DFT results

formula	symmetry	case	functional	ionization potential (IP) [eV]
Cd2Zn3S2Se3	#44	(100)-oriented surface, 8.0 Å thick film	r2SCAN meta-GGA	6.0